Simulation summary

cesium tin(IV) bromide (Cs2SnBr6) (Fm-3m, cubic) was studied in rVV10, where its electron effective mass m* equals 0.27 m0.
LaCrTeO6 (P-31c, trigonal) was studied in DFT-PBEsol, where its average volume per atom equals 13 Å³/atom.